Simulation summary

## orthorhombic PtSi [Pnma], +0.5% uniaxial strain along [100]
PBEsol results
computed band gap: 0.00 eV
observed: unstrained PtSi (B31, Pnma): band gap 0 eV (a metal, no gap)